DFT (r2SCAN) gives ScPtIn (space group P-62m, No. 189) a density of states at the Fermi energy including spin-orbit interaction of 0.66 per eV per atom.
hybrid DFT (HSE06) predicts that a (100)-oriented Mg3MnO2(BO3)2 surface (space group C2/m, No. 12) (O-terminated, with Mg, O and B beneath, from the bulk band edges) has an E_vac − E_CBM of 4.85 eV.
DFT (r2SCAN) gives a (110)-oriented B2SeS2 surface (space group I41md, No. 109) (BS-terminated, with Se beneath) an E_surf of 0.35 J/m2.
DFT (r2SCAN) gives the (100) surface of KNH2SO3 (space group Pbcm) (ending in K over N) an E_SS − E_V (filled surface states) of 0.25 eV and a mean tensile surface stress (τ_11 + τ_22)/2 of -0.1 N/m.
hybrid DFT (HSE06) gives a (103)-oriented Ba2Zn3As2O2 surface (space group I4/mmm, No. 139) (ZnO-terminated, with BaZn beneath, from the bulk band edges) an E_vac − E_VBM of 3.85 eV.
r2SCAN+rVV10 with HSE06 band edges predicts that As substituting for Si in SiSe2 (silicon diselenide) (space group I-42d, No. 122) (at the chemical potential limit most favorable to the defect) (remark: further charges may be stable) has a formation energy for E_F in the middle of the band gap of 0.88 eV.
DFT (r2SCAN) gives a (001)-oriented FeCoP surface (space group Pnma, No. 62) (Fe-terminated, with P beneath) an E_surf of 1.98 J/m2.
r2SCAN with HSE06 band edges predicts that O vacancy in BaSO4 (space group Pnma) (site 8d at 0.08 0.03 0.81, in the growth that favours it most) has an E_form at the VBM (q = +2) of -3.67 eV and an E_form at the VBM (q = 0) of 0.66 eV.
DFT (r2SCAN) predicts that CrMnAs (space group P4/nmm, No. 129) has an E_form of -0.30 eV atom⁻¹.
r2SCAN with HSE06 band edges gives Si on Zn's site in Zn2Si2SbAs3 (space group C2) (remark: further charges may be stable) an unpaired electron count at charge +2 of 0.00, an unpaired electron count at charge +1 of 1 and an unpaired electron count at charge 0 of 0.00.
r2SCAN+rVV10 with HSE06 band edges predicts that the S vacancy in Ga2TeS2 (space group I41md, No. 109) has an unpaired electron count at charge +2 of 0.00, an unpaired electron count at charge 0 of 0.00, an unpaired electron count at charge -1 of 1 and an unpaired electron count at charge -2 of 0.00.
r2SCAN with HSE06 band edges gives P on As's site in Cd2SiAs4 (space group Pnma) (site 8d at 0.04 -0.01 0.67, in the growth that favours it most) a formation energy for E_F in the middle of the band gap of 0.16 eV.
DFT (r2SCAN) predicts that a (010)-oriented Y3Mg2RhIr2In surface (space group Amm2, No. 38) (Y-terminated, with Ir beneath) has a vertical relaxation of surface yttrium (negative towards the centre of the slab) of -0.13 Å.
hybrid DFT (HSE06) predicts that a (001)-oriented ordered Mg0.5Cd0.5Te surface (space group I-42d, No. 122) (terminated by Mg (out of MgCd), with 2 Te beneath, from the bulk band edges) has an E_vac − E_VBM of 7.02 eV.
DFT (r2SCAN) gives S substituting for O in bixbyite indium oxide (remark: the host may rearrange around S_O(+4); S_O(+4) may not be converged) a metastable (4+/3+) transition level above the valence band of 0.52 eV.
hybrid DFT (HSE06) gives F substituting for O complexed with Ti substituting for Hf in ordered Hf0.5Zr0.5O2 (space group Pc, No. 7) (long-range-ordered alloy) (remark: the host may rearrange around Ti_Hf(+2)) an E_bind (Fermi level at the host's own trapped hole's level, energy cost of separating the pair) of 0.09 eV.
DFT (r2SCAN) gives the random-alloy phase of LaxY1−xPtAl (x = 0.25) (space group Pnma, No. 62) a mixing energy per atom (ΔE_mix) of 9.2 meV atom⁻¹, an alloy interaction parameter of 0.148 eV per shared site, a theoretical density of 8.89 g/cm^3 and a (V − V_Vegard)/V_Vegard of 0.1 %.
hybrid DFT (HSE06) predicts that Be substituting for Ga complexed with the In vacancy in CuAu-I ordered In0.5Ga0.5As (space group P-4m2, No. 115) (long-range-ordered alloy) (remark: Be_Ga–v_In(0) can rearrange into a lower defect; the host may rearrange around Be_Ga–v_In(0); Be_Ga–v_In can rearrange into a lower defect; shallow levels aren't counted) has a max. stable charge state of 0 e.
DFT (r2SCAN) predicts that In on Zn's site next to Mg on Zn's site in wurtzite ZnO (space group P63mc) has an E_bind ((In_{Zn}–Mg_{Zn})• formed from In_{Zn}• + Mg_{Zn}×, energy cost of separating the pair) of -0.01 eV.
DFT (r2SCAN) predicts that the (102) surface of Cu2BeSnSe4 (space group I-4) (ending in half a plane of Se over 2 Se and, on the other side, ending in half a plane of Se over Cu2BeSnSe) has a mean surface energy γ of 0.55 J/m2 and a mean surface stress (f_xx + f_yy)/2 (tension positive) of 0.6 N/m.
DD-RSH-CAM gives interstitial O in beta-Ga2O3 (space group C2/m) a (0/-) acceptor level above the valence band of 4.56 eV, a (0/-) acceptor level below the conduction band of 1.16 eV, a (-/2-) double acceptor level above the valence band of 4.60 eV and a (-/2-) double acceptor level below the conduction band of 1.13 eV.
RPA+ on HSE06's orbitals predicts that S-vacancy-assisted migration of S-site Cl in bulk 2H-molybdenum disulfide (1+ charge state) (remark: In r2SCAN, at the highest saddle, a mostly empty level lies below the host's valence edge, so the defect may not quite hold this charge there; The program warned of gap_may_close; this method missed its lab check) has an E_m in the (0 0 1) plane of 2.96 eV.
hybrid DFT (HSE06) predicts that a (1-11)-oriented Cs2Al2O(PO4)2 surface (space group P-1, No. 2) (O-terminated, with O and AlO beneath, from the bulk band edges) has an E_vac − E_VBM of 8.43 eV.
r2SCAN with HSE06 band edges predicts that a Si-on-P antisite in BaSi7P10 (space group P1, No. 1) (at (0.92, 0.64, 0.17), Wyckoff 1a) (remark: further charges may be stable) has a ZPL (h⁺ capture at q = -1) of 0.84 eV, a Franck–Condon shift for hole capture at charge -1 of 0.27 eV, an average phonon energy for hole capture in charge state -1 of 29 meV, a HR factor S, lower limit (h⁺ capture, charge state -1) of 9.4, a classical hole capture barrier from the configuration coordinate diagram (initial charge -1) of 0.30 eV and a peak photon energy emitted if hole capture by the -1 charge state is radiative of 0.57 eV.
r2SCAN with HSE06 band edges predicts that Ce on Bi's site in tetragonal scheelite BiVO4 (space group I41/a) has a ZPL (h⁺ capture at q = 0) of 1.87 eV, a Franck–Condon shift for hole capture at charge 0 of 0.60 eV, an average phonon energy for hole capture in charge state 0 of 70 meV, a HR factor S, lower limit (h⁺ capture, charge state 0) of 8.6, a classical hole capture barrier from the configuration coordinate diagram (initial charge 0) of 0.67 eV and a peak photon energy emitted if hole capture by the 0 charge state is radiative of 1.27 eV.
r2SCAN with HSE06 band edges predicts that the S vacancy in CuNbS3 (space group Pnma, No. 62) (4c position, (x, y, z) = (0.42, 0.25, 0.67)) (remark: further charges may be stable) has a (2+/+) double donor level above the valence band of 0.78 eV, a (2+/+) double donor level below the conduction band of 0.23 eV, a (+/0) donor level above the valence band of 0.96 eV and a (+/0) donor level below the conduction band of 0.06 eV.
r2SCAN with HSE06 band edges gives Ti on Ta's site in monoclinic RbTaO3 (space group C2/m) (site 4h at 0 0.19 0.5) an E_ZPL (electron capture, initial charge 0) of 3.84 eV, a Franck–Condon shift for electron capture at charge 0 of 1.50 eV, an average phonon energy for electron capture in charge state 0 of 60 meV, a HR factor S, lower limit (e⁻ capture, charge state 0) of 25.0, a configuration-coordinate crossing-point barrier for electron capture by the 0 charge state of 0.91 eV and a vertical emission energy for radiative electron capture by the 0 state of 2.34 eV.
hybrid DFT (HSE06) gives Al on Ga's site next to interstitial Li in wurtzite GaN (space group P63mc) an E_bind ((Al_{Ga}–Li_{i})• formed from Al_{Ga}× + Li_{i}•, energy cost of separating the pair) of 0.00 eV.
r2SCAN with HSE06 band edges predicts that Pm on Cu's site in Cu2ZnSiTeS3 (space group Cm) (remark: further charges may be stable) has a 300 K emission peak width (FWHM) for capture of a VBM hole by the +1 charge state of 0.28 eV.
r2SCAN with HSE06 band edges gives an Al-on-Cu antisite in AgCuAl2Se4 (space group I-42m, No. 121) (remark: further charges may be stable) a (2+/0) transition level above the valence band of 1.41 eV and a (2+/0) transition level below the conduction band of 0.33 eV.
hybrid DFT (HSE06) gives SnS2O6F2 (space group P21/c) a calculated E_g (monolayer) of 5.96 eV.
DFT (r2SCAN) gives a (110)-oriented CaNi2Al8 surface (space group Pbam, No. 55) (Al-terminated, with Al (out of 3 Al) and Al beneath) a work function of 4.12 eV.